amorphous indium gallium zinc oxide with an atomic ratio of In:Ga:Zn = 5:1:6, O atom (bonded to 2 In, 1 Ga and 1 Zn at 1.86 to 2.35 Å), quenched structure 5, no defects
functional: HSE06 on r2SCAN geometries
remark: such values missed their lab check; a learned potential made the glass
quadrupole coupling C_Q of ¹⁷O: 2.85 MHz

amorphous indium gallium zinc oxide with an atomic ratio of In:Ga:Zn = 1:4:1, O atom (bonded to 2 In and 1 Ga at 1.86 to 2.23 Å), quenched structure 4, no defects
functional: HSE06 on r2SCAN geometries
remark: such values missed their lab check; a learned potential made the glass
quadrupole coupling C_Q of ¹⁷O: 5.07 MHz

amorphous In-Zn oxide (In:Zn = 2:1), O atom (bonded to 4 Zn; 2.40 Å from the defect) at interstitial H (charge +1; as a hydroxyl; nearest metals Zn at 2.4 Å, In at 2.5 Å, Zn at 2.5 Å, In at 2.9 Å and Zn at 3.1 Å)
functional: DFT (r2SCAN)
remark: such values missed their lab check; a learned potential made the glass
quadrupole coupling C_Q of ¹⁷O: 2.55 MHz
field-gradient asymmetry η: 0.81

amorphous indium gallium zinc oxide with an atomic ratio of In:Ga:Zn = 1:1:4, O atom (bonded to 2 In, 1 Ga and 1 Zn; 3.10 Å from the defect) at an O vacancy (charge +2; the missing O was bonded to 2 In and 2 Zn; nearest metals Zn at 2.2 Å, Zn at 2.2 Å, Ga at 2.7 Å, In at 2.8 Å and In at 2.9 Å)
functional: HSE06 on r2SCAN geometries
remark: such values missed their lab check; a learned potential made the glass
quadrupole coupling C_Q of ¹⁷O: 2.25 MHz

amorphous indium gallium zinc oxide with an atomic ratio of In:Ga:Zn = 5:1:3, O atom (bonded to 2 In and 1 Zn; 2.55 Å from the defect) at an O vacancy with one H 2.4 Å away (charge -1; as H on metal; the missing O was bonded to 2 In, 1 Ga and 1 Zn; the metals nearest to the vacant site are In at 1.5 Å, In at 1.8 Å, Zn at 2.6 Å, Ga at 2.9 Å and Zn at 3.7 Å)
functional: DFT (r2SCAN)
remark: such values missed their lab check; a learned potential made the glass; it may ionize in a larger cell; metals trap two of the electrons, and in HSE06 such forms are almost never as stable as charge +1
quadrupole coupling C_Q of ¹⁷O: 5.05 MHz
field-gradient asymmetry η: 0.41

amorphous indium gallium zinc oxide with an atomic ratio of In:Ga:Zn = 1:3:6, O atom (bonded to 1 In, 2 Ga and 1 Zn; to 1 In, 1 Ga and 2 Zn without the defect; 3.83 Å from the defect) at interstitial H (charge -1; as a hydroxyl; nearest metals Zn at 2.3 Å, Zn at 2.3 Å, Zn at 2.6 Å, Zn at 2.7 Å and In at 2.8 Å)
functional: LAK on r2SCAN geometries
remark: such values missed their lab check; a learned potential made the glass; metals trap two of the electrons, and in HSE06 such forms are almost never as stable as charge +1
quadrupole coupling C_Q of ¹⁷O: -2.79 MHz

a-InGaZnO₄ obtained at a quenching rate of 3 K ps⁻¹, O atom (bonded to 2 In and 1 Zn; to 3 In without the defect; 2.07 Å from the defect) at an O vacancy (charge +2; the missing O was bonded to 2 In, 1 Ga and 1 Zn; nearest metals Zn at 2.3 Å, Ga at 2.3 Å, In at 2.4 Å, In at 2.4 Å and Zn at 3.7 Å)
functional: DFT (r2SCAN)
remark: such values missed their lab check; a learned potential made the glass
quadrupole coupling C_Q of ¹⁷O: 4.74 MHz
field-gradient asymmetry η: 0.42

amorphous Ga-Zn-O with Ga:Zn = 5:1, O atom (bonded to 3 Ga; 3.03 Å from the defect) at an O vacancy (charge +2; the missing O was bonded to 3 Ga; nearest metals Ga at 2.0 Å, Ga at 2.1 Å, Ga at 2.7 Å, Ga at 2.9 Å and Ga at 3.3 Å)
functional: LAK on r2SCAN geometries
remark: such values missed their lab check; a learned potential made the glass; includes a lasting rearrangement of the glass
quadrupole coupling C_Q of ¹⁷O: 4.71 MHz

amorphous In-Ga-O with In:Ga = 1:2, O atom (bonded to 1 In and 2 Ga; 3.32 Å from the defect) at interstitial H (charge +1; as a hydroxyl; nearest metals Ga at 2.3 Å, Ga at 2.5 Å, Ga at 2.6 Å, In at 2.8 Å and In at 2.9 Å)
functional: LAK on r2SCAN geometries
remark: such values missed their lab check; a learned potential made the glass
quadrupole coupling C_Q of ¹⁷O: 5.55 MHz

amorphous indium gallium zinc oxide with an atomic ratio of In:Ga:Zn = 2:3:1, O atom (bonded to 1 In and 3 Ga; 3.56 Å from the defect) at an O vacancy (charge +2; the missing O was bonded to 2 In and 2 Ga; nearest metals Ga at 2.2 Å, In at 2.4 Å, In at 2.5 Å, Ga at 3.0 Å and Ga at 3.3 Å)
functional: HSE06 on r2SCAN geometries
remark: such values missed their lab check; a learned potential made the glass
quadrupole coupling C_Q of ¹⁷O: 4.51 MHz

amorphous indium gallium zinc oxide with an atomic ratio of In:Ga:Zn = 3:2:1, O atom (bonded to 3 In and 1 Zn; 3.44 Å from the defect) at an O vacancy with one H 2.8 Å away (charge -1; as H on metal; the missing O was bonded to 4 In; the metals nearest to the vacant site are In at 1.7 Å, In at 2.0 Å, In at 2.2 Å, In at 2.4 Å and Ga at 3.4 Å)
functional: HSE06 on r2SCAN geometries
remark: such values missed their lab check; a learned potential made the glass; it may ionize in a larger cell; metals trap two of the electrons, and in HSE06 such forms are almost never as stable as charge +1
quadrupole coupling C_Q of ¹⁷O: 2.52 MHz

amorphous indium gallium zinc oxide with an atomic ratio of In:Ga:Zn = 2:1:3, O atom (bonded to 2 In, 1 Ga and 1 Zn; 2.73 Å from the defect) at an O vacancy holding one H (charge +1; as H on metal; the missing O was bonded to 4 In; nearest metals In at 2.1 Å, In at 2.2 Å, In at 2.4 Å, In at 2.7 Å and Zn at 3.0 Å)
functional: HSE06 on r2SCAN geometries
remark: such values missed their lab check; a learned potential made the glass
quadrupole coupling C_Q of ¹⁷O: 2.91 MHz

amorphous In-Zn oxide (In:Zn = 1:3), O atom (bonded to 4 Zn; 3.25 Å from the defect) at interstitial H (charge -1; as a hydroxyl; nearest metals Zn at 2.4 Å, Zn at 2.7 Å, Zn at 2.7 Å, In at 2.8 Å and In at 2.9 Å)
functional: DFT (r2SCAN)
remark: such values missed their lab check; a learned potential made the glass; it may ionize in a larger cell; metals trap two of the electrons, and in HSE06 such forms are almost never as stable as charge +1; includes a lasting rearrangement of the glass
quadrupole coupling C_Q of ¹⁷O: -1.59 MHz
field-gradient asymmetry η: 0.41

amorphous indium gallium zinc oxide with an atomic ratio of In:Ga:Zn = 1:3:2, O atom (bonded to 1 In and 3 Zn; to 1 In and 2 Zn without the defect; 2.93 Å from the defect) at interstitial H (charge -1; as a hydroxyl; nearest metals Ga at 2.3 Å, Zn at 2.5 Å, Zn at 3.0 Å, In at 3.2 Å and Zn at 3.4 Å)
functional: HSE06 on r2SCAN geometries
remark: such values missed their lab check; a learned potential made the glass; metals trap two of the electrons, and in HSE06 such forms are almost never as stable as charge +1
quadrupole coupling C_Q of ¹⁷O: -2.98 MHz

amorphous Ga-Zn-O with Ga:Zn = 2:1, O atom (bonded to 2 Ga and 2 Zn; 3.72 Å from the defect) at an O vacancy holding two H (charge +2; as one H on metal and a hydroxyl; the missing O was bonded to 2 Ga and 1 Zn; nearest metals Zn at 1.7 Å, Ga at 1.8 Å, Ga at 3.1 Å, Ga at 3.3 Å and Ga at 3.3 Å)
functional: DFT (r2SCAN)
remark: such values missed their lab check; a learned potential made the glass; includes a lasting rearrangement of the glass
quadrupole coupling C_Q of ¹⁷O: 3.37 MHz
field-gradient asymmetry η: 0.75

amorphous In-Ga-O with In:Ga = 1:5, O atom (bonded to 1 In and 2 Ga; 3.85 Å from the defect) at an O vacancy (charge +2; the missing O was bonded to 1 In and 2 Ga; nearest metals Ga at 2.1 Å, Ga at 2.4 Å, In at 2.5 Å, Ga at 3.6 Å and Ga at 3.6 Å)
functional: HSE06 on r2SCAN geometries
remark: such values missed their lab check; a learned potential made the glass; includes a lasting rearrangement of the glass
quadrupole coupling C_Q of ¹⁷O: 4.87 MHz

amorphous indium gallium zinc oxide with an atomic ratio of In:Ga:Zn = 2:1:1, O atom (bonded to 3 In; to 4 In without the defect; 3.09 Å from the defect) at an O vacancy holding two H (charge 0; as two H on metals; the missing O was bonded to 1 In, 2 Ga and 1 Zn; nearest metals Ga at 1.7 Å, Zn at 1.8 Å, In at 2.2 Å, Ga at 3.1 Å and In at 3.7 Å)
functional: HSE06 on r2SCAN geometries
remark: such values missed their lab check; a learned potential made the glass
quadrupole coupling C_Q of ¹⁷O: 3.86 MHz

amorphous In-Zn oxide (In:Zn = 1:2), O atom (bonded to 1 In and 3 Zn; 3.54 Å from the defect) at interstitial H (charge -1; as a hydroxyl; nearest metals In at 2.5 Å, In at 2.6 Å, In at 2.8 Å, In at 2.9 Å and In at 3.3 Å)
functional: HSE06 on r2SCAN geometries
remark: such values missed their lab check; a learned potential made the glass; metals trap two of the electrons, and in HSE06 such forms are almost never as stable as charge +1; includes a lasting rearrangement of the glass
quadrupole coupling C_Q of ¹⁷O: -2.58 MHz

amorphous In-Ga-O with In:Ga = 2:1, O atom (bonded to 3 In and 1 Ga; 2.65 Å from the defect) at interstitial H (charge +1; as a hydroxyl; nearest metals In at 2.5 Å, In at 2.5 Å, In at 2.8 Å, In at 3.0 Å and In at 3.1 Å)
functional: LAK on r2SCAN geometries
remark: such values missed their lab check; a learned potential made the glass
quadrupole coupling C_Q of ¹⁷O: 2.33 MHz

amorphous In-Ga-O with In:Ga = 1:1, O atom (bonded to 2 In and 1 Ga at 1.83 to 2.17 Å), quenched structure 7, no defects
functional: DFT (r2SCAN)
remark: such values missed their lab check; a learned potential made the glass; the sign means little, as η is near 1
quadrupole coupling C_Q of ¹⁷O: 4.43 MHz
field-gradient asymmetry η: 0.93

amorphous In-Ga-Zn oxide (In:Ga:Zn = 3:1:1), O atom (bonded to 2 In and 2 Zn; 3.27 Å from the defect) at an O vacancy with one H 3.6 Å away (charge -1; as H on metal; the missing O was bonded to 2 In and 1 Zn; the metals nearest to the vacant site are In at 1.6 Å, In at 2.1 Å, In at 2.2 Å, Zn at 2.6 Å and Zn at 3.1 Å)
functional: LAK on r2SCAN geometries
remark: such values missed their lab check; a learned potential made the glass; it may ionize in a larger cell; metals trap two of the electrons, and in HSE06 such forms are almost never as stable as charge +1
quadrupole coupling C_Q of ¹⁷O: -2.42 MHz

amorphous Ga-Zn-O with Ga:Zn = 1:1, O atom (bonded to 2 Ga and 1 Zn; 3.28 Å from the defect) at an O vacancy holding one H (charge -1; as H on metal; the missing O was bonded to 2 Ga and 2 Zn; nearest metals Ga at 1.7 Å, Zn at 2.1 Å, Ga at 2.3 Å, Zn at 2.4 Å and Zn at 2.8 Å)
functional: DFT (r2SCAN)
remark: such values missed their lab check; a learned potential made the glass; it may ionize in a larger cell; metals trap two of the electrons
quadrupole coupling C_Q of ¹⁷O: 4.51 MHz
field-gradient asymmetry η: 0.19

amorphous indium gallium zinc oxide with an atomic ratio of In:Ga:Zn = 1:2:1, O atom (bonded to 2 Ga and 2 Zn; 3.97 Å from the defect) at an O vacancy holding two H (charge 0; as two H on metals; the missing O was bonded to 1 In, 1 Ga and 1 Zn; nearest metals Zn at 1.8 Å, Ga at 2.1 Å, In at 2.6 Å, Ga at 3.1 Å and Ga at 3.2 Å)
functional: HSE06 on r2SCAN geometries
remark: such values missed their lab check; a learned potential made the glass
quadrupole coupling C_Q of ¹⁷O: 4.07 MHz

amorphous Ga-Zn-O with Ga:Zn = 1:2, O atom (bonded to 1 Ga and 2 Zn; 2.69 Å from the defect) at an O vacancy (charge 0; the missing O was bonded to 1 Ga and 3 Zn; nearest metals Zn at 1.4 Å, Ga at 1.7 Å, Zn at 1.9 Å, Zn at 2.4 Å and Zn at 3.4 Å)
functional: HSE06 on r2SCAN geometries
remark: such values missed their lab check; a learned potential made the glass
quadrupole coupling C_Q of ¹⁷O: 4.29 MHz